Simulation summary

- monoclinic Al2InN3 (Cm), (010)-plane biaxial strain: +2.4%, cell clamped out of plane: DFT-PBE elastic strain energy 16.54 meV per atom, mean in-plane normal stress in the tension-positive convention 8.771 GPa
- ZnHgI4 (P-4m2), -2.4% uniaxial strain along [100], other dimensions held: SevenNet-0+D3(BJ) (machine-learned potential) elastic strain energy 2.242 meV per atom, uniaxial stress (+ tensile, − compressive) -0.810 GPa